At the r2SCAN meta-GGA level, LiMgOF [P-6m2] shows a volume of 10.4 A^3/atom.

At the r2SCAN+U level, Sr39LaCu15HgO64 [C2] shows a crystallographic density D_x of 5.56 g/cm³.